CdInSbSe in R3m, No. 160; r2SCAN; average volume per atom 32 A^3/atom
Ba2SrSc in F-43m, No. 216; PBEsol; density of states within about 0.2 eV of the Fermi energy 1.475 states/eV per atom; average Fermi velocity 1.829 10⁵ m/s; G_H 10.12 GPa; isotropic Young's modulus in the Voigt–Reuss–Hill (VRH) scheme 24.86 GPa; elastic constant C11 22.09 GPa; elastic constant C12 11.84 GPa
Y2Ni2Ga in Immm, No. 71, -0.75% biaxial strain in the (001) plane; PET-OMat-S (machine-learned potential); average volume per atom 18 A^3/atom
Cd3SnSeTe3 in R3m, No. 160; HSE06; enthalpy of formation -0.5 eV atom⁻¹
Sn3S3Se2Te in R3, No. 146; r2SCAN+D3(BJ)-ATM+SOC; average volume per atom 26 A^3/atom
NaLiTiF6 in P312; PBEsol+SOC; computed smallest valence-to-conduction band gap at the same k-point 4.931 eV
NbVF6 in I4/mmm, No. 139, +1% uniaxial strain along [110]; HSE06; largest on-site spin moment 2.406 Bohr magnetons; total energy per atom referenced to zero strain 1.105 meV/atom; uniaxial stress (+ tensile, − compressive) 2.089 GPa
Sc2Co3Ga in R-3m, No. 166, -1% uniaxial strain along [1-100]; PET-OMat-S (machine-learned potential); average volume per atom 14 A^3/atom
LiNbOsSn in F-43m, No. 216; PBEsol; elastic constant C44 105.5 GPa; isotropic Poisson ratio (VRH) 0.306; longitudinal wave velocity of the polycrystalline aggregate 5.150 km s⁻¹; transverse acoustic velocity v_T in polycrystalline form 2.722 km s⁻¹; Debye temperature from elastic constants 362.8 K
Sr3PbSe4 in P4/mmm, No. 123, -1% biaxial strain in the (001) plane; HSE06; computed energy band gap 1.7 eV
AgBa2ReO6 in Fm-3m, No. 225; LDA; electron band mass 3.26 mₑ
Y3PtZn3Si2 in P-62m, No. 189; r2SCAN+rVV10; density of states within about 0.2 eV of the Fermi energy 0.389 states/eV per atom
NiAu3Al8 in Pm-3m, No. 221; HSE06 (remark: doubtful; without LO-TO splitting); highest optical phonon frequency at Γ 319 cm⁻¹
SrPtPdGa2 in I-4m2, No. 119; PET-OMAD-S (machine-learned potential) (remark: doubtful: it relaxed to a cell whose proportions differ from the given one's by over 8%); elastic constant C11 97.58 GPa; elastic constant C12 31.05 GPa; elastic constant C13 76.00 GPa; elastic constant C33 100.6 GPa; elastic constant C44 35.21 GPa
D019 Fe3Ga, -0.8% uniaxial strain along [0001]; r2SCAN+SOC; density of states within about 0.2 eV of the Fermi energy 0.552 states/eV per atom; largest on-site spin moment 2.480 Bohr magnetons; largest magnitude of the atomic orbital moment μ_L 0.044 Bohr magnetons [measured: unstrained Fe3Ga (Fm-3m): ordered moment 2.18 μB (for Fe, 298 K, site D)]
Sr3Ca3Pt3Ag2Au in C2, No. 5, +2.4% biaxial strain in the (100) plane, other dimensions held; rVV10; computed energy band gap 0.0 eV
SrRu2O6 in P-31m, No. 162, -0.8% biaxial strain in the (10-10) plane; GAM; lowest ω_opt(Γ) (< 0 if imaginary) 114.3 cm⁻¹
Na2SnCl5F in Cm; LDA (remark: doubtful: it includes the strain energy of another functional's geometry); mixing enthalpy with respect to P-31m Na2SnF6 and P-31m Na2SnCl6 9.180 meV/atom
CuSn4 in Ccce, No. 68; HSE06; average volume per atom 24 A^3/atom
NbRhSi in F-43m, No. 216; PBEsol (remark: doubtful); static relative permittivity 31
W2IrNi in P4/mmm, No. 123; r2SCAN; crystallographic density D_x 18.29 g/cm³; average nearest-neighbor distance 2.678 angstrom; unit-cell parameter a 3.788 angstrom; c lattice constant 3.915 angstrom; Ir-site bond length averaged over the 12 nearest neighbours 2.709 angstrom
TlHgRhI6 in P312, No. 149; WC; average volume per atom 38 A^3/atom
RbSr2O6At in R-3; HSE06; computed smallest valence-to-conduction band gap at the same k-point 3.462 eV; hole effective mass (harmonic mean over directions) 2.869 mₑ
SnPtS2Se2 in C2/m, -1.6% uniaxial strain along [001]; rVV10; total energy per atom referenced to zero strain 2.086 meV/atom; uniaxial stress (+ tensile, − compressive) -1.737 GPa